Computed values

WOCl$_4$* + Si* → WOCl$_3$* + SiCl* on Si-terminated tetragonal WSi$_2$(112); harmonic transition-state theory on r²SCAN+rVV10//rev-vdW-DF2 (remark: the same calculation in rev-vdW-DF2 missed its lab check on barriers; the saddle has no imaginary mode on a rigid slab; the barrier may be far too high, as the path may not begin at the reactant's lowest pose); log10 of the forward rate constant in site⁻¹ s⁻¹ at 200 °C and unit coverages: 7.0; log10 of the forward rate constant in site⁻¹ s⁻¹ at 300 °C and unit coverages: 7.9; log10 of the forward rate constant in site⁻¹ s⁻¹ at 400 °C and unit coverages: 8.5
gas-phase electron-impact dissociative ionization e + SeO$_2$(OH) → SeO$_2$⁺ + OH + 2e; PBE0-D3(BJ)//ωB97X-D3(BJ) (remark: not checked against measurements); 0 K thermochemical threshold energy: 12.70 eV
(110) face of germanium whose topmost atoms each carry a single hydrogen atom; HSE06 ΔSCF on r²SCAN+rVV10 geometries (remark: a 3p hole stands in for the 3d one); E$_B$(Ge 3d5/2) (interior site ~4 Å deep, E$_{vac}$ = 0, calibrated to one experimental line): 33.73 eV
LaF$_3$ (0001) surface, reaction La* + F* + Zn(C2H5)2(g) → La(C2H5)* + ZnF(C2H5)(g) at a top La atom (originally bonded to 9 F), periodic surface cell, 1.33 nm² in area; ωB97M-V//r²SCAN+rVV10 (remark: not checked against measurements); reaction energy of the ligand's uptake: 1.70 eV
low quartz (SiO$_2$), pair made of substitutional F on the O site and an O vacancy, charge 0, spin 1/2, about C1 symmetry, nucleus: O with 2 Si at 1.62 to 1.65 Å, 1.65 Å from the atom with the most spin, the lower in isotropic coupling's size of 2 such; DD-PBE0 on HSE06 geometries; isotropic ¹⁷O HFCC: -13.4 MHz; anisotropic ¹⁷O hyperfine coupling constant b (A∥ = a + 2b): -10.9 MHz; C$_Q$(¹⁷O): -4.97 MHz; spin density integrated over the atom's Voronoi cell: 0.061 electrons
free pair of neutral barium and lutetium atoms, lowest-energy state found, with respect to the isolated atoms; scalar-relativistic CCSD(T) (remark: not checked against measurements); interaction energy at a separation of 2.2 Å: 3.683 eV; interaction energy at a separation of 2.4 Å: 1.728 eV; interaction energy at a separation of 2.6 Å: 0.931 eV
amorphous InGaZnO4 of low density (5.24 g/cm³), O atom (bonded to 1 In, 1 Ga and 2 Zn at 1.87 to 2.09 Å), defect-free, quenched sample 6; r²SCAN with semicore states (remark: such values missed their lab check; a learned potential made the glass); ¹⁷O quadrupole coupling constant (C_Q): 3.24 MHz
monoclinic HfO$_2$, O vacancy, charge +1, spin 1/2, on the O site with 3 Hf at a mean 2.08 Å, about C1 symmetry, nucleus: O with 3 Hf at 2.05 to 2.11 Å, 3.65 Å from the atom with the most spin; HSE06; site-projected net spin of p character (PAW sphere): 0.013 electrons
subsurface O interstitial at the Al-terminated Al$_3$Ti(110) surface, weakest-bound of 7 O_ads per cell (10.0 nm⁻²) taken to its lowest-energy site with depth between 2.15 and 5 Å, the rest remaining O_ads; BEEF-vdW on rescaled rev-vdW-DF2 geometries (remark: the same calculation in rev-vdW-DF2 missed its lab check on pure metals; the layer reconstructs the surface, and other reconstructions may be lower; reference state: metastable, as a structure with one of the layer's atoms under the surface lies lower); energy relative to the O adatom: 1.65 eV
H-covered Si(111) with one adatom bound to each topmost Si, etch step (*Si)SiHCl2 + HF(g) → *SiH + SiHCl2F(g) (HF breaking the last Si-Si back bond), simulation box with 1.15 nm² in-plane area; HSE06-D3(BJ)//r²SCAN+rVV10 (remark: its k-points omit Γ, so the gap may be too wide); computed band gap of the thin slab before the reaction step, including surface states: 1.85 eV; slab valence band maximum (VBM) including surface states, relative to vacuum, before reaction: -5.60 eV; slab LUMO energy vs. vacuum before the reaction step: -3.74 eV; computed transition-state bandgap of the thin slab with surface states: 1.86 eV; computed post-step slab gap (thin slab, incl. surface states, free of gaseous products): 1.85 eV; E$_{HOMO}$ of the reacted slab (E$_{vac}$ = 0, any gas product removed): -5.27 eV
Ru(0001) (clean surface), reaction Mo(NMe2)4 → C8H23MoN4* + H* (by C-H scission; Mo(NMe2)4 = tetrakis(dimethylamido)molybdenum), 1.01 nm² of surface per supercell; r²SCAN+rVV10 (remark: not checked against measurements); energy of the adsorbed products relative to the separated reactants: -5.03 eV
O_i near the a-Al$_2$O$_3$/a-InGaZnO$_4$ interface, on the a-InGaZnO$_4$ side, 2.3 Å from interface 1, bonds: 2 O at charge +2, 2 Ga and 1 Zn at charge -2; HSE06 (remark: one site in one model; includes a wider rearrangement of the stack; the defect moves or rebonds away from this site; this method missed its lab check); effective U for charge state +1: -0.28 eV
[Ru(NH$_3$)$_3$(OH)(H$_2$O)$_2$]2+ in water, octahedrally coordinated, doublet spin state; B3LYP-D4/C-PCM with no outer waters; O–H bond length of the H with the most positive partial charge: 0.972 angstrom; zero-point vibrational energy (ZPVE): 478.8 kJ mol⁻¹; ligancy of Ru: 6
alpha-Al$_2$O$_3$ (R$\bar{3}$c, No. 167), substitutional P on the O site, charge 0, spin 1/2, about C2 symmetry, nucleus: O with 4 Al at 1.86 to 2.03 Å, 2.73 Å from the atom with the most spin, mean of 2 alike; HSE06; site-projected net spin of p character (PAW sphere): 0.017 electrons
amorphous oxide of In and Ga in the atomic ratio 1:2, In atom (bonded to 5 O; to 6 O without the defect; 3.56 Å from the defect) at an O vacancy holding two H (charge 0; as two H on metals; the missing O was bonded to 4 Ga; nearest metals Ga at 1.6 Å, Ga at 2.1 Å, Ga at 2.3 Å, Ga at 2.3 Å and Ga at 3.2 Å); HSE06 on r²SCAN geometries (remark: such values missed their lab check, which had only other elements; a learned potential made the glass); ¹¹⁵In C_Q: 214 MHz
CC(O)CHCO* fragmentation step giving CHC(C)O* + CO* on an Rh(211) slab; rev-vdW-DF2 (remark: this method missed its lab check); transition-state energy relative to the adsorbed reactant: 0.51 eV